Calculated properties

HSE06 predicts that a nearest-neighbor Al_{Hf}–Al_{Hf} pair in monoclinic hafnium oxide (μ_tot(q = -1) = 1 μB, μ_tot(q = -2) = 0 μB, q = -2 in a metastable atomic configuration) (remark: one charge is never the lowest (negative U); such values missed their lab check) has a Franck–Condon relaxation energy in charge state -2 after a vertical transition from charge state -1 of 1.94 eV. RPBE on r²SCAN geometries predicts that one impact of a neutral 25 eV Ar atom on Si(111) with one CH3 on each top-layer Si atom (normal incidence at 0 K, aimed 0.1 Å off the highest Si, the path missing an H 2.3 Å above the top by 0.96 Å and a second H 2.3 Å above the top by 0.99 Å) (remark: not checked against measurements; a longer run might end differently; one trajectory, not a mean) has an E_final − E_initial (relaxed slab + outgoing species at rest vs. untouched slab + free projectile) of 5.76 eV. r2SCAN gives Be and Ge co-doped wurtzite AlN (25% and 25% of cation sites, respectively) (zero pressure, single Al24Be12Ge12N48 SQS realization, lowest switching path found with all atoms free to move independently, 48 f.u.) (remark: not checked against measurements) a polarization switching barrier of 87.4 meV per formula unit. r2SCAN predicts that an O atom (bonded to 3 In and 1 Zn; 3.99 Å from the defect) at an O vacancy (charge 0; the missing O was bonded to 3 In; nearest metals In at 1.8 Å, In at 1.9 Å, In at 2.4 Å, Zn at 3.0 Å and In at 3.8 Å) in amorphous indium zinc oxide with an atomic In:Zn ratio of 5:1 (remark: not checked against measurements; a learned potential made the glass; with the core hole its sign may differ) has an initial-state contribution to the O 1s binding energy shift from the average over O atoms in the defect-free film of -0.06 eV and an O 1s BE shift (initial state only, same atom, defective minus pristine) of 0.00 eV. r²SCAN with HSE06 band edges predicts that H on N's site in Si2CN4 in Aea2 (on the 8b site with 1 C neighbours at a mean 1.21 Å, with chemical potentials relative to the elements of -0.71 eV for H and 0 eV for N) (remark: the host itself is unstable; the chemical potentials are unsure; an unsure finite-size correction; not checked against measurements) has a formation energy (charge -3, Fermi level at VBM) of 17.76 eV and a formation energy (charge -4, Fermi level at VBM) of 23.90 eV. r2SCAN gives a nearest-neighbor C_{Si}–C_{Si} pair in 4H-silicon carbide (4H polytype, charge +1, C1 symmetry, atom: the defect's C with the shorter distance to its nearest C, with 3 C as neighbours) a maximum eigenvalue of the atom's 3×3 on-site Hessian block (all other atoms frozen) of 30.6 eV/Å², an intermediate principal value of the onsite force-constant tensor Φii (all other atoms clamped) of 29.6 eV/Å² and an on-site force constant along the softest direction (all other atoms fixed) of 16.3 eV/Å². DD-PBE0 on HSE06 geometries predicts that a nearest-neighbor Fe_{Ga}–Li_{Ga} pair in GaN (gallium nitride) (charge 0, spin 5/2, about C1 symmetry, nucleus: Fe with 4 N at 1.85 to 1.95 Å, part of the defect and with the most spin) (remark: transition-metal guests' couplings missed their lab check; the ground state is unsure; may be spin-contaminated; the orbital term is left out, and may be large) has an isotropic hyperfine constant a of iron-57 of -11.8 MHz and an iron-57 axial hyperfine constant (A∥ − A_iso)/2 of -1.32 MHz. DD-r²SCAN predicts that a Ti_{W} center in 2H-tungsten disulfide (total magnetization (μB): 0 for q = 0, 1 for q = -1) has a transition level ε(0/-1) measured from the VBM of 0.20 eV and a transition level ε(0/-1) measured down from the CBM of 1.31 eV. PBEsol on HSE06 geometries predicts that a nearest-neighbor Li_{Mg}–Li_{Mg} pair in MgO (magnesium oxide) (charge 0, spin 1, about D2h symmetry, nucleus: O with 4 Mg at 2.09 to 2.12 Å and 2 Li at 2.38 to 2.39 Å, with the most spin, mean of 2 alike) (remark: HSE06, which gave the structure, may spread the hole too far; not a gapped ground state in this method) has a ¹⁷O A_iso of -7.97 MHz, an electron–nuclear dipolar coupling constant T for ¹⁷O (A∥ = A_iso + 2T) of -25.4 MHz, a nuclear quadrupole coupling constant of ¹⁷O of -5.95 MHz and a net unpaired spin inside the atomic Voronoi polyhedron of 0.439 electrons. r2SCAN predicts that Y2O3 (yttrium oxide) in Ia-3 (bixbyite (Ia-3), pulled along [100], other stress components allowed to relax) (remark: past the first instability in r2SCAN) has a stiffness of the softest long-wavelength acoustic mode at a tensile strain of 20% of 9.5 GPa. HSE06 gives a nearest-neighbor La_{Al}–Si_{Al} pair in corundum (alumina) (ground-state configuration in each charge state) (remark: the pair may not be bound; the supercell may bias an open shell's anisotropy; not checked against measurements) a minimum eigenvalue of the elastic dipole tensor P(q = +2), electron chemical potential at the VBM (positive for a defect that expands the host) of 20.6 eV, a middle eigenvalue of the elastic dipole tensor, charge state +2, EF at the valence band maximum (positive for lattice expansion) of 25.4 eV and a largest elastic dipole eigenvalue at charge +2, Fermi energy at the valence-band maximum (positive if the lattice expands) of 30.3 eV. LAK with a full core hole on r²SCAN geometries gives an O atom (neighbours Ga at 1.84 Å (which has 5 O), Ga at 1.85 Å (5 O), In at 2.17 Å (6 O)) in amorphous In-Ga oxide (In:Ga = 1:2) (defect-free, quenched sample 6, 1 eV broadening, energy scale calibrated to ZnO's measured peak) (remark: not checked against measurements; a learned potential made the glass) a maximum cross-section σ_max of the 1st of 3 O K-edge absorption peaks of 0.95 Mb, a maximum cross-section σ_max of O K-edge absorption peak 2 of 3 of 0.85 Mb and an O K-edge NEXAFS cross section at the 3rd of 3 maxima of 0.81 Mb.